{"compound": "orthorhombic Ru3Pt (100) surface", "space_group": "Imm2", "system": "t_film = 5.4 Å", "method": "PBEsol", "workfunction [eV]": 4.84}
{"compound": "orthorhombic ordered PtGe0.5Si0.5 (100) surface", "space_group": "Pmn21", "system": "t_film = 5.4 Å", "method": "LDA", "workfunction [eV]": 5.05}
{"compound": "full-Heusler FeCo2In (110) surface", "system": "t_film = 4.2 Å", "method": "PW91", "workfunction [eV]": 4.38}
{"compound": "tetragonal Fe5Co4Ni (110) surface", "space_group": "P4/mmm", "system": "t_film = 7.9 Å", "method": "PBEsol", "workfunction [eV]": 4.96}
{"compound": "fcc In (001) surface", "system": "t_film = 11.7 Å", "method": "PBE", "workfunction [eV]": 3.75, "experimental value": "In (I4/mmm): work function 4.2 eV"}
{"compound": "tetragonal CuAl (110) surface", "space_group": "P4/mmm", "system": "t_film = 10.3 Å", "method": "PBE", "workfunction [eV]": 4.51}
{"compound": "TaMoS4", "system": "Mo-site Sb (Sb_Mo) in a sheet, 16.7% Sb doping", "method": "PBE", "workfunction [eV]": 5.82}
{"compound": "Ag2NiSn", "space_group": "Pmn21", "system": "(100) surface, 4.6 Å film", "method": "PBEsol", "workfunction [eV]": 4.42}
{"compound": "hexagonal AlNb2 (11-20) surface", "space_group": "P63/mmc", "system": "t_film = 9.3 Å", "method": "PBE", "workfunction [eV]": 4.29}
{"compound": "orthorhombic FeNiB2 (010) surface", "space_group": "Pmc21", "system": "t_film = 11.8 Å", "method": "PBE", "remark": "doubtful", "workfunction [eV]": 5.10}
{"compound": "Pt5PdSi3", "space_group": "C2", "system": "(100) surface, 18.4 Å film", "method": "PBE", "workfunction [eV]": 5.21}
{"compound": "TaWN2", "space_group": "P3m1", "system": "(11-20) surface, 9.0 Å film", "method": "PBEsol", "workfunction [eV]": 4.23}
{"compound": "HgPb2Sn", "space_group": "Cm", "system": "(010) surface, 5.1 Å film", "method": "PBEsol", "workfunction [eV]": 4.10}
{"compound": "tetragonal CsRb4Ca2As3 (100) surface", "space_group": "I4/mmm", "system": "t_film = 10.9 Å", "method": "PBE", "workfunction [eV]": 2.06}
{"compound": "orthorhombic Ti3MoN2 (010) surface", "space_group": "Imm2", "system": "t_film = 4.2 Å", "method": "r2SCAN", "workfunction [eV]": 3.30}
{"compound": "tetragonal CoNi2Si6 (100) surface", "space_group": "I4/mmm", "system": "t_film = 7.6 Å", "method": "r2SCAN", "workfunction [eV]": 5.00}